Task: estimate the HSE06 + spin-orbit coupling result for indium arsenide/CdxMg1−xSe (x = 0.25), pseudomorphic on GaSb(110).
Answer: hole barrier from InAs into Cd0.25Mg0.75Se 1.475 eV, computed band gap Eg of InAs 0.253 eV and computed band gap Eg of Cd0.25Mg0.75Se 2.644 eV

Q: What does a dielectric-dependent hybrid + spin-orbit coupling give for potassium tantalate/barium stannate, pseudomorphic on NdScO3(001)?
A: The hole barrier from KTaO3 into BaSnO3 is 0.368 eV, the computed band gap Eg of KTaO3 is 3.717 eV and the computed band gap Eg of BaSnO3 is 3.632 eV.

Q: What does HSE06 + spin-orbit coupling give for GaP1−xSbx (x = 0.75)/ZnSe1−xTex (x = 0.375), pseudomorphic on InP(110)?
A: The hole barrier from GaP0.25Sb0.75 into ZnSe0.625Te0.375 is 1.021 eV, the computed band gap Eg of GaP0.25Sb0.75 is 0.861 eV and the computed band gap Eg of ZnSe0.625Te0.375 is 1.740 eV.

Q: What does HSE06 + spin-orbit coupling give for GaAs0.375P0.625/Zn0.8125Cd0.1875S on Al0.4375Ga0.5625P(110)?
A: The hole barrier from GaAs0.375P0.625 into Zn0.8125Cd0.1875S is 1.366 eV, the computed band gap Eg of GaAs0.375P0.625 is 1.857 eV and the computed band gap Eg of Zn0.8125Cd0.1875S is 3.040 eV.